Computed values

With BEEF-vdW, we obtain for CGe₂PbSi₂ (Imm2) a density of electronic states g(E) within roughly 0.2 eV on either side of the Fermi level of 0.359 states/eV per atom.
With DFT-HSE06, we obtain for GaLaNi₂ (P6₃/mmc) a volume per atom of 18.1 A^3/atom.
With DFT-r2SCAN, we obtain for As₂CuSn (I-42d) a frequency of the lowest Γ-point optical mode (negative values denote imaginary frequencies) of 69.68 cm^-1.
With HSE06+D3(BJ), we obtain for F₄O₄P₃Sb (P1) a frequency of the lowest Γ-point optical mode (negative values denote imaginary frequencies) of 50.04 cm^-1.
With DFT-r2SCAN, we obtain for BiIn₄S₁₂Sb₃ (Pm) a relative permittivity εr (electronic contribution, averaged over directions) of 7.998 and a directionally averaged long-wavelength refractive index of 2.828.
With DFT-r2SCAN, we obtain for As₂Cs₃Na₂Rb (P3m1) a frequency of the lowest Γ-point optical mode (negative values denote imaginary frequencies) of 35.77 cm^-1.
Calculations on CdSe₃Zn₂ (Cmc2₁) with DFT-r2SCAN yield a directionally averaged lattice thermal conductivity κL at 300 K of 6.744 W/(m·K) and a lattice thermal conductivity (κxx + κyy + κzz)/3 at 300 K with one isotope per element of 6.896 W/(m·K).
Calculations on ordered GeS₀.₅Se₁.₅ (Cm) ((001) in-plane biaxial strain of -3.6%) with r2SCAN+D3(BJ) yield a frequency of the lowest Γ-point optical mode (negative values denote imaginary frequencies) of 59.60 cm^-1.